zinc-blende GaAs (F-43m), interstitial Pt, net spin 1 μB at charge +1 and 0 μB at charge 0 / HSE (remark: such values missed their lab check) / effective phonon energy (charge +1, along the +1/0 configuration coordinate) 9 meV / relaxation energy (charge 0, from the geometry of charge +1) 0.27 eV / Huang Rhys factor (charge 0, from the geometry of charge +1) 25 / effective phonon energy (charge 0, along the +1/0 configuration coordinate) 11 meV / emission width at 0 K (electron capture at charge +1) 0.12 eV
cuprite (Cu2O), H in an interstitial position (H(i)), total spin moment of 1 μB in the 0 charge state and 0 μB in the -1 charge state, with a metastable structure in the 0 charge state / DD-r²SCAN (remark: one vibration describes it poorly; such values missed their lab check) / effective phonon energy (charge 0, along the 0/-1 configuration coordinate) 15 meV / Huang Rhys factor (charge -1, from the geometry of charge 0) 15 / effective phonon energy (charge -1, along the 0/-1 configuration coordinate) 15 meV / emission width at 0 K (electron capture at charge 0) 0.13 eV